DFT results

SrAuCuSi₂ (No. 119) by r2SCAN meta-GGA -> formation enthalpy -0.45 eV atom⁻¹
Ta₂Al (No. 69) by HSE06 hybrid DFT (remark: doubtful: it includes the strain energy of another functional's geometry) -> formation enthalpy -0.21 eV atom⁻¹; vs measured: Ta2Al (P42/mnm): formation enthalpy = -34.2 kJ/mol, or -0.118 eV/atom (298 K, Knudsen effusion mass spectrometry)
Pb3SnS4 (P4/mmm) by optB88-vdW (remark: doubtful: it includes the strain energy of another functional's geometry) -> formation enthalpy -0.70 eV atom⁻¹
Y₂Si₂O₇ (yttrium pyrosilicate) (No. 11) by MACE-MPA-0 (machine-learned potential) -> formation enthalpy -3.38 eV atom⁻¹
ZrV₃Ru₄ (No. 123) by r2SCAN meta-GGA (remark: doubtful) -> formation enthalpy -0.36 eV atom⁻¹
Rb₂SrSnPbSe₄ (No. 8) by PET-MAD-S 1.6 (machine-learned potential) -> formation enthalpy -1.25 eV atom⁻¹
TaTi₂W₃C₃ (No. 156) by WC (remark: doubtful: it includes the strain energy of another functional's geometry) -> formation enthalpy -0.46 eV atom⁻¹
NiPSe (No. 156) by RPA@r2SCAN -> formation enthalpy -0.10 eV atom⁻¹
Cs₂Na₃LiF₆ (No. 5) by RPA@r2SCAN -> formation enthalpy -2.92 eV atom⁻¹
ZrPdGa (No. 187) by r2SCAN+SOC -> formation enthalpy -0.76 eV atom⁻¹
Ga₄AsSb₃ (No. 160) by TPSS (remark: doubtful: it includes the strain energy of another functional's geometry) -> formation enthalpy -0.16 eV atom⁻¹
Zn6S5Se (C222) by PET-OMat-S+D3(BJ) (machine-learned potential) -> formation enthalpy -0.83 eV atom⁻¹
CsAgSiC (Ama2) by r2SCAN meta-GGA -> formation enthalpy 0.64 eV atom⁻¹
Pd₆Au₂CdAg₃ (No. 107) by AM05 (remark: doubtful: it includes the strain energy of another functional's geometry) -> formation enthalpy -0.10 eV atom⁻¹
Hf₂W₃VC₆ (No. 156) by PET-OMAD-S (machine-learned potential) -> formation enthalpy -0.36 eV atom⁻¹
Na₂YInI₆ (No. 146) by DFT-LDA -> formation enthalpy -1.57 eV atom⁻¹
MnReAl₁₀ (No. 44) by r2SCAN+rVV10 -> formation enthalpy -0.16 eV atom⁻¹
ScNiCu (No. 63) by N12 -> formation enthalpy -0.33 eV atom⁻¹
Mg₅InGa (No. 123) by SCAN+rVV10 -> formation enthalpy -0.11 eV atom⁻¹
C₂GeSi₇ (No. 44) by DFT (PBEsol) -> formation enthalpy 0.29 eV atom⁻¹
MoN₂ (molybdenum dinitride) (No. 227) by HSE06 hybrid DFT -> formation enthalpy 0.04 eV atom⁻¹
YAuAgMg (No. 216) by optB86b-vdW -> formation enthalpy -0.58 eV atom⁻¹
In₂GaAlP₄ (No. 82) by PET-OMat-S+D3(BJ) (machine-learned potential) -> formation enthalpy -0.34 eV atom⁻¹
MgCdHg₂Se₄ (No. 121) by PBEsol+D3(BJ) (remark: doubtful: it includes the strain energy of another functional's geometry) -> formation enthalpy -0.46 eV atom⁻¹
Na₂CdSnSe₂S₂ (No. 5) by r2SCAN meta-GGA -> formation enthalpy -0.93 eV atom⁻¹
ZrAuCuIn (No. 216) by BEEF-vdW -> formation enthalpy -0.28 eV atom⁻¹
Ag₃VSe₄ (No. 215) by SCAN (remark: doubtful: it includes the strain energy of another functional's geometry) -> formation enthalpy -0.35 eV atom⁻¹
ScGaAl₃As₅ (No. 44) by DFT (PBEsol) -> formation enthalpy -0.46 eV atom⁻¹
SnSc₂Te₄ (No. 166) by r2SCAN+rVV10 -> formation enthalpy -1.05 eV atom⁻¹
Zr₃MoRu₂Si₃ (No. 38) by optPBE-vdW -> formation enthalpy -0.82 eV atom⁻¹
Ca₂Ni₃ (No. 164) by WC (remark: doubtful: it includes the strain energy of another functional's geometry) -> formation enthalpy -0.13 eV atom⁻¹
SrLaAu₂P₂ (No. 164) by vdW-DF3-opt2 -> formation enthalpy -1.00 eV atom⁻¹